formula	space group	case	functional	remark	result
wurtzite GaN	P63mc	Ca on Ga's site next to interstitial F, charge -1, spin 1/2, about C1 symmetry, nucleus: Ga with 4 N at 1.89 to 1.94 Å, 1.89 Å from the atom with the most spin	r2SCAN on HSE06 geometries	-	⁶⁹Ga nuclear quadrupole coupling eQV_zz/h 17.9 MHz; spin-up minus spin-down electron count in the atom's Voronoi cell -0.003 electrons
monoclinic gallium sesquioxide	-	Zn–F defect pair (Zn_{Ga}–F_{O}), charge +1, spin 1/2, on the Ga site with 4 O at a mean 1.84 Å and the O site with 3 Ga at a mean 1.91 Å, about C1 symmetry, nucleus: Ga with 6 O at 1.92 to 2.07 Å, 2.03 Å from the atom with the most spin	PBEsol on HSE06 geometries	the sign means little, as η is near 1	⁶⁹Ga nuclear quadrupole coupling eQV_zz/h 9.78 MHz